Task: estimate the r2SCAN+rVV10 result for the ligand transfer F* + PCl3 → Cl* + PFCl2, which hands Cl to a top Si atom (originally bonded to 3 O and 1 F) on (101) surface of α-cristobalite SiO2 with 4.9 F/nm² (1.63 nm² surface cell) (remark: this method missed its lab check on barriers).
Answer: E(TS) − E(adsorbed state) 2.18 eV, ETS − E_separated reactants 1.83 eV, reverse barrier from the adsorbed products 1.84 eV and effective barrier including desorption, defined as the largest rise from any state to a later state 2.18 eV

Q: What does HSE06-D3(BJ)//r2SCAN+rVV10 give for the reaction SiH(NMe2)3 → SiH(NMe2)2* + NMe2* (dissociative adsorption) on bare anatase TiO2(101) (1.16 nm² cell) (remark: r2SCAN+rVV10 missed its lab check on barriers)?
A: The E_act (adsorbed reactants → TS) is 0.76 eV, the barrier height measured from the separated reactants is -0.88 eV, the barrier ΔE‡ to the back reaction is 0.78 eV and the overall activation energy (maximum energy increase from any state to any later state) is 0.76 eV.

Q: What does r2SCAN+rVV10 give for the reaction O-InMe(dmp)* + H2O → O-In(OH)(dmp)* + CH4 (co-reactant's ligand exchange; following O-H* + InMe2(dmp) → O-InMe(dmp)* + CH4; the grafted In is bonded to two OH of the surface; dmp = 3-dimethylaminopropyl) on hydroxylated rutile SnO2(110) with 4.7 terminal OH and 4.7 bridging OH per nm² (1.29 nm² surface cell) (remark: this method missed its lab check on barriers; a higher saddle may lie on the way; a lower path may exist; sensitive to the slab's thickness)?
A: The barrier height referenced to the adsorbed state is 1.50 eV, the ETS − E(separated reactants) is 0.76 eV and the reverse barrier from the adsorbed products is 1.98 eV.

Task: estimate the r2SCAN on r2SCAN+rVV10 geometries result for the reaction Si-H + NH3 → Si-NH2 + H2 of one molecule with one Si-H bond in hydrogenated amorphous silicon, with 10% H (modelled as H12Si108) (at one 1.5 Å bond picked for a low transition state, with the attacked Si bonded to H at 1.50, Si at 2.35, Si at 2.36 and Si at 2.38 Å, and the leaving H to 1 Si) (remark: barely checked against measurements; a learned potential made the glass; other bonds change too; probably about 0.2 eV too low, to judge by coupled cluster on molecules; the highest of 2 saddles; includes the molecule's move from another atom, where it may react more easily).
Answer: Ea (from the molecule's lowest state next to the bond) 1.95 eV

Q: What does rev-vdW-DF2//r2SCAN+rVV10 give for the reaction N-SiHCl2* + NH2 → N-SiCl2* + NH3 (hydrogen abstraction by a radical; following N-H* + SiHCl3 → N-SiHCl2* + HCl; the grafted Si is bonded to one NH of the surface) on β-Si3N4(0001) with 6.0 NH2 and 6.0 NH per nm² (1.50 nm² cell) (remark: not checked against measurements)?
A: The E_act (adsorbed reactants → TS) is -0.03 eV, the barrier height measured from the separated reactants is -0.28 eV, the reverse barrier from the adsorbed products is 0.96 eV and the overall barrier for reaction and desorption, taken as the largest uphill energy difference from any earlier to any later state is 0.24 eV.

Task: estimate the rev-vdW-DF2//r2SCAN+rVV10 result for the reaction SiH3CH3(g) + H* → SiH2CH3* + H2(g) (exchange with a surface group; the two bonds swap partners) at a surface Si atom on Si(111) surface with H termination (1.15 nm² surface cell) (remark: not checked against measurements).
Answer: barrier height referenced to the adsorbed state 2.33 eV, ETS − E(separated reactants) 2.16 eV, reverse barrier from the adsorbed products 2.46 eV and energetic span of the reaction path, desorption included (largest rise from any state to a later one) 2.33 eV

Task: estimate the r2SCAN+rVV10 result for the etch step *Ga + *OH + HBr(g) → *Ga-Br + H2O(g) (HBr turning OH into H2O; once the site has reacted with 1 HBr) on adsorbate-free β-Ga2O3(010) (1.37 nm² surface cell) (remark: not checked against measurements; a barrierless path may exist; the barrier may be largely the molecule's release from another site; the surface is metastable, as it has a lower form).
Answer: E_act (adsorbed reactants → TS) 0.51 eV, energy of the transition state with respect to the infinitely separated reactants -0.19 eV and reverse barrier from the adsorbed products 1.28 eV

Task: estimate the r2SCAN+rVV10 result for the reaction Si-Si + H2 → Si-H + H-Si of one molecule with one Si-Si bond in silicon-rich hydrogenated amorphous silicon nitride (SiN:H) with 13% H (modelled as Si52N56H16) (at the bond with the lowest transition state found) (remark: barely checked against measurements; the glass is a bond-switching model; probably about 0.2 eV too low, to judge by coupled cluster on molecules).
Answer: Ea (from the molecule's lowest state next to the bond) 1.46 eV

Q: What does ωB97M-V//r2SCAN+rVV10 give for the ligand transfer F* + SiCl2(CH3)2 → Cl* + SiFCl(CH3)2, which hands Cl to a top Zr atom (originally bonded to 6 F) on amorphous ZrF4 (1.39 nm² cell) (remark: r2SCAN+rVV10 missed its lab check on barriers; one site of one small amorphous model)?
A: The E(TS) − E(adsorbed state) is 0.71 eV, the ETS − E_separated reactants is 0.12 eV, the reverse barrier from the adsorbed products is 1.00 eV and the effective barrier including desorption, defined as the largest rise from any state to a later state is 0.71 eV.

Task: estimate the rev-vdW-DF2//r2SCAN+rVV10 result for the reaction GeH3Cl(g) → GeH3* + Cl* (dissociative adsorption; GeH3 goes to the Ge rest atom and Cl to the Ge adatom) at an adatom and the nearest rest atom (bare Ge and bare Ge) on clean Ge(111)-2x2, adatom model (1.66 nm² surface cell) (remark: r2SCAN+rVV10 missed its lab check on barriers).
Answer: barrier height referenced to the adsorbed state 0.22 eV, ETS − E(separated reactants) -0.13 eV, ΔE‡_rev 1.02 eV and overall activation energy, largest rise from any state to a later one 0.22 eV

Task: estimate the rev-vdW-DF2//r2SCAN+rVV10 result for the reaction AlMe2* → AlMe* + Me* (further dissociation; following AlMe3 → AlMe2* + Me*; the grafted Al is bonded to four Ta of the surface) on uncovered Ta(110) surface (1.23 nm² surface cell) (remark: not checked against measurements).
Answer: reaction barrier referenced to the starting point of the path 0.01 eV and ΔE‡_rev 0.26 eV

Q: What does r2SCAN+rVV10 give for the etch step F2(g) → 2 F (together on its neighbour Si), with the surface's Si-Si and Si-Ge parted, and Si-Ge formed (the first reaction of F2 near the Si-Si back bond of (*Ge)(*GeH)(*Si)SiH) on H-covered Si0.5Ge0.5(100) surface (2×1, 1 H on each dimer atom) (near the site: one Si that starts bonded to Si at 2.36, Si at 2.36, Si at 2.39 and Ge at 2.41 Å, 1.22 nm² cell) (remark: this method missed its lab check on barriers; another bond may react more easily; no saddle was found; one random arrangement of the alloy)?
A: The kinetic barrier from the starting point of the reaction pathway is 0.00 eV.